Calculated properties

| Compound | Case | Theory | Remark | Segregation energy from its most stable form, off the lattice sites beside an empty Cu site, in bulk CuAl2 (negative if bound) [eV] |
|---|---|---|---|---|
| Al-terminated θ-CuAl₂(001)/Ta-terminated TaN(0001) (WC type) coincidence interface with Cl on the Cu site | substituting for Cu 3.1 Å from the interface plane, one solute atom per 1.08 nm², matched at 3:15 surface cells, rotated by 15°, TaN strained by 0.1% and -3.7% | r2SCAN | not checked against measurements; an idealized interface, with no sites tried inside the TaN; the solute relaxes over 1 Å off that site | -0.59 |